First-principles data

Calculations on fluorine impurity at the CSL Σ9 (114)[11̄0] symmetric tilt boundary in fcc rhodium (substituting on the most compressed Rh site, one solute atom per 1.23 nm²) with r²SCAN (remark: this method missed its lab check) yield a segregation energy from substitutional solution in bulk rhodium (negative when the solute is bound) of -0.66 eV.
With PBEsol, we obtain for aluminum at the coincidence-lattice interface of rhodium (111) with the titanium-terminated (111) face of TiN (one solute atom per 1.00 nm², matched at 16:13 surface cells, rotated by 13.9°, TiN strained by -0.4% and -0.4%) (remark: not checked against measurements; an idealized interface, with no sites tried inside the TiN) a segregation energy at the most stable site, relative to a substitutional site in bulk Rh (negative = favorable segregation) of -0.03 eV.
Calculations on Mg segregant at the O-terminated Rh(111)/SiO₂(0001) coincidence interface (SiO₂ as α-quartz) (one solute atom per 0.81 nm², matched at 13:4 surface cells, rotated by 13.9°, SiO2 strained by -1.5% and -1.5%) with r²SCAN (remark: not checked against measurements; an idealized interface, with no sites tried inside the SiO2; a lower, rearranged form isn't counted) yield a segregation energy at the most stable site, relative to a substitutional site in bulk Rh (negative = favorable segregation) of -2.60 eV.